DFT results

Within r2SCAN, Fe7Ni2 [#164] is found to have a formation enthalpy of -0.04 eV/atom. Within r2SCAN, HfGe7O16(102) [#3] is found to have a surface energy γ of 1.04 J m-2. Within r2SCAN, ZrWC2(10-13) [#194] is found to have a surface energy γ of 2.67 J m-2. Within r2SCAN, Zr6Cu3Bi2Sb7 [#115] is found to have a modulus of rigidity (G) of 46 GPa and a modulus of elasticity of 120 GPa. CuMg12Ni4ScO18 [#129] was studied in r2SCAN+U, where its magnetization M equals 0.00 μ_B/atom. Within r2SCAN, RbBaCaH3S [#129] is found to have a bulk modulus of 28 GPa. AgAlGe2S4 [#14] was studied in HSE06, where its computed E_gap equals 2.57 eV. TeO2 [#88] was studied in PBEsol, where its bulk modulus equals 38 GPa. When TeO2 (tetragonal, P41212) is measured, the bulk modulus is 44.45 GPa (293 K, isothermal, Hill average from single-crystal constants, ultrasonic pulse). Within r2SCAN, Li7AgCo8C32O32(20-1) [#8] (spin polarisation off) (remark: perhaps lowered by a distortion) is found to have a surface energy γ of 0.15 J m-2. Within HSE06, Li3Mg3SbAs2 [#44] is found to have a computed smallest valence-to-conduction band separation at the same k-point of 1.71 eV and a bandgap calculated with spin–orbit coupling (SOC) of 1.55 eV. Within r2SCAN+U, Mg12FeO13 [R-3] is found to have a modulus of rigidity (G) of 126 GPa and a modulus of elasticity of 303 GPa. Within r2SCAN, Li2CdGeO4 [#121] (face: (0 0 1)) is found to have a mean specific surface energy of the Wulff polyhedron of 1.01 J m-2, a fraction of the Wulff shape covered by the predominant {hkl} family of 68 %, a flatness of the equilibrium crystal shape of 1.15, a crystal elongation from the Wulff construction of 1, a sphericity of the Wulff shape of 0.92 and a nanoparticle formation energy (size 5 nm) of -1.825 eV/atom. Cs24Th11PoSe36 [#8] was studied in HSEsol, where its magnetization M equals 0.00 μ_B/atom. YFeGe2O7 [#14] was studied in r2SCAN+U, where its computed E_gap equals 2.90 eV. Within r2SCAN, Mg5TeSe3S(130) [#1] is found to have a surface energy γ of 0.52 J m-2. Ba2ThPd3 [#71] was studied in r2SCAN, where its ρ_calc equals 7.97 g cm⁻³, its E_hull (compound itself excluded from the hull) equals 56 meV/atom, its E_coh equals 4.35 eV/atom and its density of states at the Fermi energy equals 0.72 per eV per atom. HgZn4Te5 [#82] was studied in HSE06, where its computed smallest valence-to-conduction band separation at the same k-point equals 1.70 eV and its bandgap calculated with spin–orbit coupling (SOC) equals 1.40 eV. Within r2SCAN, PdTi35N36 [#123] is found to have a formation enthalpy of -1.86 eV/atom. Within PBEsol, FeNiSb [#189] is found to have a formation enthalpy of 0.00 eV/atom. Li2Pb2TeSe2 [#166] was studied in r2SCAN+rVV10, where its modulus of rigidity (G) equals 25 GPa and its modulus of elasticity equals 62 GPa. Within r2SCAN, CdTi9S16 [#164] (remark: the magnetic order is undecided) is found to have a magnetization M of 0.03 μ_B/atom. Mg2Zn5O7 [Cc] was studied in HSE06, where its atomic volume equals 11.9 Å³/atom. La2TiO5(100) [#14] (slab: large) was studied in the study of adsorption in HSE06+D4 (starting from r2SCAN's structures), where its HSE06-D4 adsorption energy of OH equals 1.43 eV. Within r2SCAN, Ca12Al14O33 [#82] is found to have an atomic volume of 14.5 Å³/atom. LiTiIO6 [#148] was studied in r2SCAN+rVV10, where its bulk modulus equals 58 GPa. Within r2SCAN, YPd4Cu6Au2 [#71] is found to have a formation enthalpy of -0.33 eV/atom. Ni2H [#60] was studied in r2SCAN, where its atomic volume equals 7.7 Å³/atom. SbAsOSeS [#14] was studied in r2SCAN+D4, where its bulk modulus equals 17 GPa. TaNbPt4 [#12] was studied in r2SCAN, where its ρ_calc equals 18.46 g cm⁻³, its E_hull (compound itself excluded from the hull) equals 9 meV/atom, its E_coh equals 6.97 eV/atom and its density of states at the Fermi energy equals 0.50 per eV per atom. Within PBEsol, LaPd2Ga3(11-20) [#191] is found to have a surface energy γ of 1.25 J m-2. SrIr2P2 [#154] was studied in r2SCAN+rVV10, where its ρ_calc equals 9.63 g cm⁻³, its E_hull (compound itself excluded from the hull) equals -96 meV/atom and its E_coh equals 5.86 eV/atom. Within r2SCAN, W10Ge10Si9 [#12] is found to have a bulk modulus of 195 GPa.